DFT results

Formula & Symmetry & Case & Method & Remark & Enthalpy relative to the fluorite phase [meV atom⁻¹] \\
\hline
titanium dioxide (TiO$_2$) & Pca2$_1$, No. 29 & pressure: 6 GPa & DFT (LDA) & doubtful: it includes the strain energy of another functional's geometry & -183.4 \\